According to PBE+D3, NH4SF3 [No. 2] has a mean atomic volume of 10.6 A^3/atom. According to r²SCAN, Ti2TcRu [No. 225] has a density of 8.40 g/cc, an energy relative to competing phases of -16 meV per atom, a cohesive energy of 6.18 eV/atom and an electronic density of states at the Fermi level N(EF) of 0.66 per eV per atom. At the PBE level, CeRhGe2 [No. 63] shows a magnetic moment per atom of 0.00 μB/atom. According to r2SCAN+rVV10, Dy3Si2O6Cl5 [No. 12] has a modulus of rigidity of 31 GPa and a Young's modulus (Y) of 79 GPa. At the r²SCAN level, Tm3SiC [No. 63] shows a density of 8.83 g/cc, an energy relative to competing phases of 20 meV per atom and an electronic density of states at the Fermi level N(EF) of 0.37 per eV per atom. According to r²SCAN, Cs2LiAs [Cmcm] has a formation energy of -0.57 eV/atom. According to r2SCAN+rVV10, perovskite CuSeO3 [No. 62] has an energy difference ΔE = E(AFM) − E(FM) with both states in the same structure of 7.1 meV per magnetic atom, a Δ(E_↑↓ − E_↑↑) per 1% increase in cell volume of -0.15 meV per magnetic atom, a relative volume difference between parallel and antiparallel spin alignments (parallel minus antiparallel) of -0.06 % and a local moment size ratio mFM/m_AFM of 1.02. At the r2SCAN+rVV10 level, zircon-type TaBO4 shows a formation energy of -2.99 eV/atom.